Simulation summary

With ωB97M-V//ωB97X-D3(BJ), we obtain for the gas-phase oxidative addition Ru(dmbd)(CO)2 + CH3CH2I → Ru(C2H5)(dmbd)I(CO)2 (dmbd: 2,3-dimethylbutadiene) (remark: this method missed its lab check on transition metals' reaction enthalpies) a Gibbs energy of reaction at 100 °C and 1 bar of -28.2 kJ/mol, a Gibbs energy of reaction at 200 °C and 1 bar of -8.9 kJ/mol, a Gibbs energy of reaction at 300 °C and 1 bar of 10.1 kJ/mol and a Gibbs energy of reaction at 400 °C and 1 bar of 28.9 kJ/mol.